DFT results

At the r2SCAN+D3(BJ) level, AtO2Sb [No. 63] (+2% (001) biaxial strain, out-of-plane dimension fixed) (remark: doubtful) shows a density of states within about 0.2 eV of the Fermi level of 0.373 states/eV per atom.

At the PBEsol level, Ti2Al [P63/mmc] shows a density of states within about 0.2 eV of the Fermi level of 1.127 states/eV per atom, a Drude plasma energy (mean over directions) of 3.291 eV, a Drude plasma energy (in the basal plane) of 3.006 eV, a Drude plasma energy (along c) of 3.797 eV, a resistivity times mean free path, ρλ (mean over directions) of 11.93 10⁻¹⁶ Ω m² and a resistivity times mean free path, ρλ (in the basal plane) of 13.57 10⁻¹⁶ Ω m².

At the rev-vdW-DF2 level, CSn3 [No. 186] shows a density of states within about 0.2 eV of the Fermi level of 0.490 states/eV per atom.

According to r²SCAN, IrO2 [P42/mnm] (+2% uniaxial strain along [100]) has a density of states within about 0.2 eV of the Fermi level of 0.483 states/eV per atom, a Drude plasma energy (mean over directions) of 3.900 eV, a resistivity times mean free path, ρλ (mean over directions) of 11.99 10⁻¹⁶ Ω m², an energy relative to the unstrained cell of 1.392 meV/atom and a uniaxial stress, positive in tension of 2.161 GPa.